First-principles data

* hydroxylated wurtzite ZnO(0001), with 5.6 bridging OH per nm², C atom (bonded to 2 O, and to O of the surface) of intact adsorbed CO2, coverage 0.92 per nm²: HSE06 ΔSCF on r2SCAN+rVV10 geometries (remark: the slab has an unscreened polarization field; the slab's own field lowers the top's lines by roughly 0.2 eV against the substrate's; a bond of the surface opens; less sure, as electrons probably drifted into a level that the hole pulls down) EB(C 1s) (adsorbate-free surface E_vac = 0, calibrated to one experimental line) 292.43 eV